Simulation summary

[r2SCAN] Pnma NiSi(010) ∥ TaN(0001) (WC-type, Ta-terminated) coincidence interface with Al on an Ni site, on the most open Ni position, 1 solute per 1.42 nm², 5:19 surface-cell ratio, 7.4° in-plane rotation, TaN under 3.5% and -3% strain (remark: not checked against measurements; an idealized interface, with no sites tried inside the TaN): segregation energy from a substitutional site in bulk NiSi (negative if bound) = -1.85 eV